At the HSE06 ΔSCF on r²SCAN+rVV10 geometries level, a C atom (in C4H10AlO4; bonded to H, O and 2 C) of the adsorbed product of the step O-AlMe(OiPr)* + O3 → O-Al(OiPr)(OOOMe)* (earlier: AlMe2(OiPr) monomer binds at O-H and loses Me as CH4) on hydroxylated α-cristobalite SiO$_2$(101) (single silanols, 4.9 OH/nm²) (adsorbed at an areal density of 0.61/nm²) (remark: not checked against measurements; the product may have lower forms) shows a ΔE$_B$(C 1s) relative to C bound to H, O and 2 C in the free Me2Al(OiPr) molecule of 0.06 eV.